In₃Zr(112) surface (space group I4/mmm)
functional: r2SCAN
meta-GGA (r2SCAN) adsorption energy for *F: -1.968 eV

Al₃Ga₃Nb₂(112) surface (space group P4̄m2)
functional: r2SCAN
meta-GGA (r2SCAN) adsorption energy for *F: -1.751 eV